HfMo2N3 in P63/mmc, #194 ((11-20) plane strained biaxially by +3%) was studied in GGA-PBE, where its density of states within about 0.4 eV of the Fermi energy equals 0.370 states/eV per atom.
Within GGA-PBEsol, Mn2AuZn in P4/mmm is found to have a density of states within about 0.4 eV of the Fermi energy of 0.664 states/eV per atom and a largest atomic spin magnetic moment of 3.333 μ_B.